DFT results

We ran HSE06+MBD-FI (on r²SCAN+D4's structures) on CdP2O6N2H6 (P-3, trigonal) (scheme: MBD-FI, parts: layers) and found that its exfoliation energy in HSE06+MBD-FI is 111.4 meV/Å².

When Zn12Sr (P6/mmm, hexagonal) is calculated with r2SCAN meta-GGA, the volume is 15.8 Å³/atom.

When a neutral O monovacancy in Nb4Al3MgSr8O24 (P4/m, tetragonal) is calculated with r2SCAN meta-GGA, the change of the net moment by a vacancy is 0.00 μB.

When Hf2Y2O7 pyrochlore is calculated with G0W0@r²SCAN, the least direct gap by G0W0 from r2SCAN is 5.40 eV and the excess of the least direct gap over the band gap by G0W0 from r2SCAN is 0.00 eV.

We ran r²SCAN+rVV10 on Na3Cs6F2 (P4/mbm, tetragonal) and found that its theoretical band gap is 0.00 eV.

We ran r2SCAN meta-GGA on SnIn2Ni2 (P-3m1, trigonal) and found that its formation energy is -0.17 eV/atom.

When LiClO4 (Pnma) is calculated with r2SCAN meta-GGA, the bulk modulus is 30 GPa.

When Cs2CaCl4 (Pbam) is calculated with r2SCAN meta-GGA, the volume is 36.0 Å³/atom.

When a (1 0 -1)-oriented surface of BiLa2O2 (P2_1/c, monoclinic) is calculated with r2SCAN meta-GGA, the surface energy is 0.84 J/m2.

We ran r2SCAN meta-GGA on B2TeO6 (P-3) and found that its shear modulus is 33.1 GPa and its Young's modulus is 77.6 GPa.

When Al3Ca (Pm-3m, cubic) is calculated with r2SCAN meta-GGA, the spin polarisation of the current, negative for the minority spin is 0.00 %, the lowest plasma frequency of any direction is 6.18 eV, the highest plasma frequency of any direction is 6.18 eV, the resistivity times mean free path is 13.3 10⁻¹⁶ Ω m², the resistivity times mean free path, along the best axis is 13.3 10⁻¹⁶ Ω m² and the resistivity times mean free path, along the worst axis is 13.3 10⁻¹⁶ Ω m².

When a (1 0 0)-oriented surface of LiCsO (Cmce, orthorhombic) is calculated with r²SCAN+rVV10, the semilocal ionisation energy is 1.95 eV and the semilocal electron affinity is -0.94 eV.